Calculated properties

Q: What does r²SCAN give for tetragonal BeZn₄S₅ (space group #119)?
A: The electron band mass is 0.24 m_e.

Q: What does LDA give for a nanosheet of orthorhombic BiSbTe₃ (space group #31) (1 monolayer)?
A: The electron band mass is 0.11 m_e.